First-principles data

Q: What does DFT-PBEsol give for titanite-type CaGe2O5 (C2/c) (at 4 GPa)?
A: The theoretical smallest direct gap is 2.961 eV.

Q: What does DFT-PBEsol give for tetragonal Zn2Hg3S5 (I-4m2)?
A: The theoretical smallest direct gap is 0.218 eV.

Q: What does DFT-HSE06 give for orthorhombic lithium tetraselenophosphate (Pmn2_1) (ε_biax = -1.6% in the (010) plane)?
A: The theoretical smallest direct gap is 2.965 eV, the energy relative to the unstrained cell is 1.564 meV/atom and the mean in-plane stress, positive in tension is -0.676 GPa.

Task: estimate the HLE17 result for monoclinic C6H8As2 (P2_1/c).
Answer: theoretical smallest direct gap 1.365 eV

Task: estimate the MGGAC result for tetragonal lead-tin yellow type I (I4/mmm) (under 12 GPa).
Answer: theoretical smallest direct gap 2.348 eV

Task: estimate the DFT-HSE06 result for rhombohedral Cd6MgTe7 (R3m).
Answer: theoretical smallest direct gap 1.676 eV

Task: estimate the SOGGA result for CaTl2Se2O8 (R-3m) (on the lattice of SrTl2Se2O8).
Answer: theoretical smallest direct gap 3.502 eV

Q: What does GAM give for rhombohedral Al5P2AsSb2 (R3m)?
A: The theoretical smallest direct gap is 0.543 eV.